RPBE run on (101)-oriented orthorhombic ScNiSi surface (Pnma) (remark: on (101), next to Sc and Si) finished: DFT-RPBE N2 dissociation barrier starting from the gas-phase molecule = 1.04 eV, ΔE‡(N2* dissociation, RPBE) = 1.37 eV, ETS for N2 dissociation in RPBE = 1.04 eV